Simulation summary

[VO2(O2)(OH)]²⁻(aq) (roughly trigonal bipyramidal, singlet, ligand bound by 2 O; ligand, in any protonation state: peroxide) was studied in B3LYP-D4/C-PCM with no outer waters, where its shortest bond length from V to the ligand's O equals 1.886 Å, its longest bond length from V to the ligand's O equals 1.914 Å, its bond length from V to oxo equals 1.655 Å and its bond length from V to hydroxide equals 1.908 Å.